We ran r²SCAN+rVV10 on the 193Ir Mössbauer effect in Br16 Ir3 Sc12 (space group P-1) and found that its site-averaged isomer shift δ$_{IS}$ (rel. to Ir metal) is 2.02 mm/s.
When the 193Ir Mössbauer effect in B2 Ir5 Sc3 (space group P4/mbm) is calculated with r2SCAN meta-GGA, the site-averaged isomer shift δ$_{IS}$ (rel. to Ir metal) is 0.22 mm/s.
When the 193Ir Mössbauer effect in Ir6 Nb1 Zr1 (space group P4/mmm) is calculated with r2SCAN meta-GGA, the site-averaged isomer shift δ$_{IS}$ (rel. to Ir metal) is 0.60 mm/s.
We ran r2SCAN meta-GGA on the 193Ir Mössbauer effect in Ir3 Ru1 Si4 Th2 (space group P-4m2) and found that its site-averaged isomer shift δ$_{IS}$ (rel. to Ir metal) is 0.89 mm/s.
We ran r2SCAN meta-GGA on the 193Ir Mössbauer effect in Au1 Ir3 Si4 Y2 (space group P-4m2) and found that its site-averaged isomer shift δ$_{IS}$ (rel. to Ir metal) is 0.78 mm/s.
When the 193Ir Mössbauer effect in Co1 Ir2 (space group Cmcm) is calculated with r2SCAN meta-GGA, the site-averaged isomer shift δ$_{IS}$ (rel. to Ir metal) is 0.51 mm/s.
When the 193Ir Mössbauer effect in Ir1 Nb2 Rh1 Sn2 (space group Pm) is calculated with r2SCAN meta-GGA, the site-averaged isomer shift δ$_{IS}$ (rel. to Ir metal) is 1.12 mm/s.
We ran r2SCAN meta-GGA on the 193Ir Mössbauer effect in Ir5 Mn3 (space group Cmmm) and found that its site-averaged isomer shift δ$_{IS}$ (rel. to Ir metal) is 0.59 mm/s.